First-principles data

Q: What does r2SCAN give for Mn3FeGe2 (Amm2)?
A: The shear modulus is 52 GPa and the Young's modulus is 133 GPa.

Task: estimate the r2SCAN+rVV10 result for chalcopyrite LiInSe2 (I-42d).
Answer: shear modulus 15 GPa and Young's modulus 39 GPa